DFT results

* TiO2 in the α-PbO2 structure with 1 Ti replaced by Hf in a cell of 16 formula units, C2 symmetry, relaxed to zero stress: r2SCAN+rVV10 (remark: not checked against measurements; the α-PbO2-type cell's phonons weren't tested) average length of the bonds to titanium 1.942 Å, Ti effective coordination number 5.5, average length of the bonds to hafnium 2.056 Å, Hf effective coordination number 5.8
* TiO2 in the anatase structure with Ti-site substitution of 5 Zr per 8 f.u., single SQS, zero stress, space group P2: r2SCAN+rVV10 (remark: not checked against measurements) average length of the bonds to titanium 1.967 Å, Ti effective coordination number 5.9, average length of the bonds to zirconium 2.079 Å, Zr effective coordination number 5.9
* brookite-phase TiO2 with 1 of the Ti sites in 8 formula units occupied by Te, P1 symmetry, relaxed to zero stress: r2SCAN+rVV10 (remark: not checked against measurements; the brookite cell's phonons weren't tested) average length of the bonds to titanium 1.950 Å, Ti effective coordination number 5.8, average length of the bonds to tellurium 2.064 Å, Te effective coordination number 5.3
* CaTiO3-based perovskite alloy with 6 Y on the Ca sublattice and 6 Al on the Ti sublattice per 8 formula units, one quasi-random cell, stress-free, space group Pm: r2SCAN+rVV10 (remark: not checked against measurements) average length of the bonds to titanium 1.938 Å, shortest nearest-neighbour bond length at Ti sites 1.893 Å, Ti effective coordination number 5.9, maximum deviation of titanium from its ideal crystallographic position 0.06 Å, maximum deviation of oxygen from its ideal crystallographic position 0.58 Å
* α-PbO2-type TiO2 with 1 Al for Ti and 1 Cl for O in 16 formula units, lowest arrangement found, stress-free, space group P1: r2SCAN+rVV10 (remark: not checked against measurements; the α-PbO2-type cell's phonons weren't tested) average length of the bonds to titanium 1.937 Å, Ti effective coordination number 5.3, average length of the bonds to aluminum 1.895 Å, Al effective coordination number 5.4
* rutile TiO2 with 1 Ti replaced by Bi and 1 O by F in a supercell of 8 formula units, energetically most favorable arrangement found, stress-free monoclinic cell (Cm): r2SCAN+rVV10 (remark: not checked against measurements) average length of the bonds to titanium 1.927 Å, shortest nearest-neighbour bond length at Ti sites 1.793 Å, Ti effective coordination number 5.3, maximum deviation of titanium from its ideal crystallographic position 0.35 Å, average length of the bonds to bismuth 2.278 Å, shortest nearest-neighbour bond length at Bi sites 2.252 Å
* anatase TiO2 with 1 Ca for Ti and 2 interstitial H in 16 formula units, lowest arrangement found, stress-free, space group C2: r2SCAN+rVV10 (remark: not checked against measurements) average length of the bonds to titanium 1.941 Å, Ti effective coordination number 5.7, average length of the bonds to calcium 2.239 Å, Ca effective coordination number 6, average length of the bonds to hydrogen 0.970 Å, H effective coordination number 1
* (001)-oriented TiO2/GeO2 superlattice in the rutile structure, 3 and 3 cation planes in turn, stress-free, space group Amm2: r2SCAN+rVV10 (remark: not checked against measurements) average length of the bonds to titanium 1.941 Å, shortest nearest-neighbour bond length at Ti sites 1.882 Å, Ti effective coordination number 5.9, maximum deviation of titanium from its ideal crystallographic position 0.15 Å, average length of the bonds to germanium 1.900 Å, shortest nearest-neighbour bond length at Ge sites 1.885 Å
* Ga/W co-substituted anatase TiO2 with 2 Ga and 1 W on the Ti sublattice per 8 f.u., energetically most favorable arrangement found, stress-free monoclinic cell (Cm): r2SCAN+rVV10 (remark: not checked against measurements) average length of the bonds to titanium 1.943 Å, shortest nearest-neighbour bond length at Ti sites 1.855 Å, Ti effective coordination number 5.8, maximum deviation of titanium from its ideal crystallographic position 0.09 Å, average length of the bonds to gallium 1.968 Å, shortest nearest-neighbour bond length at Ga sites 1.929 Å
* anatase modification of TiO2, pseudomorphic (112) layer, equibiaxial strain -1%, crystal symmetry C2/c: r2SCAN+rVV10 (remark: not checked against measurements) average length of the bonds to titanium 1.941 Å, shortest nearest-neighbour bond length at Ti sites 1.922 Å, Ti effective coordination number 6, maximum deviation of titanium from its ideal crystallographic position 0.02 Å, maximum deviation of oxygen from its ideal crystallographic position 0.02 Å
* α-PbO2-type TiO2 with 2 Y for Ti and 1 W for Ti in 8 formula units, lowest arrangement found, stress-free, space group P1: r2SCAN+rVV10 (remark: not checked against measurements; the α-PbO2-type cell is partly reconstructed; the α-PbO2-type cell's phonons weren't tested) average length of the bonds to titanium 1.933 Å, Ti effective coordination number 5.3, average length of the bonds to tungsten 1.894 Å, W effective coordination number 5.4, average length of the bonds to yttrium 2.324 Å, Y effective coordination number 7.4
* TiO2 (anatase, 12 f.u.) with 1 of the Ti sites occupied by Be and 1 of the O sites vacant, energetically most favorable arrangement found, stress-free monoclinic cell (Cm): r2SCAN+rVV10 (remark: not checked against measurements) average length of the bonds to titanium 1.923 Å, Ti effective coordination number 5.5, average length of the bonds to beryllium 1.661 Å, Be effective coordination number 4
* Sc/P co-substituted anatase TiO2 with 1 Sc and 1 P on the Ti sublattice per 8 f.u., energetically most favorable arrangement found, stress-free monoclinic cell (Cm): r2SCAN+rVV10 (remark: not checked against measurements) average length of the bonds to titanium 1.930 Å, Ti effective coordination number 5.7, average length of the bonds to scandium 2.093 Å, Sc effective coordination number 5.5, average length of the bonds to phosphorus 1.638 Å, P effective coordination number 4.7
* a (001) superlattice of rutile TiO2 and HfO2, 2 and 1 cation planes in turn, stress-free, space group P21/c: r2SCAN+rVV10 (remark: not checked against measurements; the rutile cell can't hold a distortion that may lower it; functionals give different space groups) average length of the bonds to titanium 1.962 Å, shortest nearest-neighbour bond length at Ti sites 1.929 Å, Ti effective coordination number 5.9, maximum deviation of titanium from its ideal crystallographic position 0.05 Å, average length of the bonds to hafnium 2.070 Å, shortest nearest-neighbour bond length at Hf sites 2.065 Å
* N/F co-substituted anatase TiO2 with 1 N and 1 F on the O sublattice per 8 f.u., lowest arrangement found, stress-free, space group Cmm2: r2SCAN+rVV10 (remark: not checked against measurements) average length of the bonds to titanium 1.946 Å, shortest nearest-neighbour bond length at Ti sites 1.826 Å, Ti effective coordination number 5.8, maximum deviation of titanium from its ideal crystallographic position 0.13 Å, maximum deviation of oxygen from its ideal crystallographic position 0.06 Å, maximum deviation of nitrogen from its ideal crystallographic position 0.00 Å
* TiO2 (anatase, 12 f.u.) with 2 of the Ti sites occupied by Al and 1 of the O sites vacant, most stable of the configurations tested, unstressed C2/m structure: r2SCAN+rVV10 (remark: not checked against measurements) average length of the bonds to titanium 1.930 Å, shortest nearest-neighbour bond length at Ti sites 1.788 Å, Ti effective coordination number 5.7, maximum deviation of titanium from its ideal crystallographic position 0.30 Å, average length of the bonds to aluminum 1.838 Å, shortest nearest-neighbour bond length at Al sites 1.808 Å
* (001)-oriented TiO2/SiO2 superlattice in the rutile structure, 1 and 1 cation planes in turn, stress-free, space group Cmmm: r2SCAN+rVV10 (remark: not checked against measurements) average length of the bonds to titanium 1.933 Å, shortest nearest-neighbour bond length at Ti sites 1.911 Å, Ti effective coordination number 5.9, maximum deviation of titanium from its ideal crystallographic position 0.00 Å, average length of the bonds to silicon 1.802 Å, shortest nearest-neighbour bond length at Si sites 1.795 Å
* rutile TiO2, (101) film strained 25% of the way to the lattice of RhO2, space group P21/c: r2SCAN+rVV10 (remark: not checked against measurements) average length of the bonds to titanium 1.952 Å, shortest nearest-neighbour bond length at Ti sites 1.944 Å, Ti effective coordination number 6, maximum deviation of titanium from its ideal crystallographic position 0.00 Å, maximum deviation of oxygen from its ideal crystallographic position 0.01 Å
* rutile-structured TiO2, (100) film clamped to the lattice of IrO2, space group Pnn2: r2SCAN+rVV10 (remark: not checked against measurements) average length of the bonds to titanium 1.931 Å, shortest nearest-neighbour bond length at Ti sites 1.859 Å, Ti effective coordination number 5.1, maximum deviation of titanium from its ideal crystallographic position 0.21 Å, maximum deviation of oxygen from its ideal crystallographic position 0.02 Å
* TiO2 in the anatase structure with Ti-site substitution of 2 Hf per 8 f.u., one quasirandom arrangement, vanishing stress tensor, sp. gr. C2/m: r2SCAN+rVV10 (remark: not checked against measurements; functionals give different space groups) average length of the bonds to titanium 1.952 Å, shortest nearest-neighbour bond length at Ti sites 1.896 Å, Ti effective coordination number 5.9, maximum deviation of titanium from its ideal crystallographic position 0.07 Å, average length of the bonds to hafnium 2.053 Å, shortest nearest-neighbour bond length at Hf sites 2.028 Å
* (Y, H) co-doped rutile TiO2 (1 Ti-site Y and 1 interstitial H in 8 f.u.), minimum-energy configuration among those examined, symmetry P1, at zero applied stress: r2SCAN+rVV10 (remark: not checked against measurements) average length of the bonds to titanium 1.936 Å, shortest nearest-neighbour bond length at Ti sites 1.843 Å, Ti effective coordination number 5.4, maximum deviation of titanium from its ideal crystallographic position 0.28 Å, average length of the bonds to yttrium 2.208 Å, shortest nearest-neighbour bond length at Y sites 2.178 Å
* α-PbO2-phase TiO2 with 1 Al on the Ti sublattice and 1 F on the O sublattice per 8-f.u. supercell, minimum-energy configuration among those examined, symmetry P1, at zero applied stress: r2SCAN+rVV10 (remark: not checked against measurements; the α-PbO2-type cell's phonons weren't tested) average length of the bonds to titanium 1.932 Å, Ti effective coordination number 5.4, average length of the bonds to aluminum 1.893 Å, Al effective coordination number 6
* Sn-substituted rutile TiO2 (1 Sn_Ti per 8-f.u. cell), epitaxial (110) film fully strained on MoO2, monoclinic Cm phase: r2SCAN+rVV10 (remark: not checked against measurements) average length of the bonds to titanium 1.916 Å, shortest nearest-neighbour bond length at Ti sites 1.812 Å, Ti effective coordination number 5.5, maximum deviation of titanium from its ideal crystallographic position 0.30 Å, average length of the bonds to tin 2.030 Å, shortest nearest-neighbour bond length at Sn sites 2.000 Å
* Dy/Ta co-substituted anatase TiO2 with 1 Dy and 1 Ta on the Ti sublattice per 8 f.u., minimum-energy configuration among those examined, symmetry P1, at zero applied stress: r2SCAN+rVV10 (remark: not checked against measurements) average length of the bonds to titanium 1.939 Å, shortest nearest-neighbour bond length at Ti sites 1.792 Å, Ti effective coordination number 5.7, maximum deviation of titanium from its ideal crystallographic position 0.29 Å, average length of the bonds to dysprosium 2.213 Å, shortest nearest-neighbour bond length at Dy sites 2.138 Å